DFT results

crystal	space group	system	method	result
Cs2NaInI4	P2/m	-	r2SCAN	average volume per atom 47.9 A^3/atom
Sc2AlF9	P-3m1	-1.6% biaxial strain in the (0001) plane	r²SCAN+D3(BJ)-ATM	static dielectric constant ε_0 6.4